First-principles data

Si(111), with one H on each top Si atom, etch step (*Si)SiH(OH)2 + HF(g) → *SiH + SiHF(OH)2(g) (HF breaking the last Si-Si back bond), 1.15 nm² cell; RPBE//r2SCAN+rVV10 (remark: not checked against measurements); adsorption energy E<sub>ads</sub> before reaction (negative = exothermic) -0.21 eV; relative energy of the separated products (separated reactants = 0) -1.55 eV; reaction energy ΔE<sub>r</sub> (free reactants to adsorbed products, desorption excluded) -1.42 eV; E<sub>des</sub> of the gaseous product -0.12 eV